* Ra2LuTaO6 (space group R-3m): PBE0 εs 46.4
* Ta₉VO₂₅ (space group I-4): r2SCAN+U εs 41.5
* Li2LaAlSe4 (space group I-42m): r2SCAN εs 16.4
* BaLaScZrO6 (space group Pmc21): r2SCAN εs 35.9
* ThTiO₄ (space group I4₁/a): r2SCAN εs 22.4
* InAlS₃ (space group P6₁): r2SCAN εs 9.0
* BaPbTi₂O₆ (space group Amm2): r2SCANh εs 132.5
* Cs3TaNb2O6F6 (space group Pc): r2SCAN εs 37.7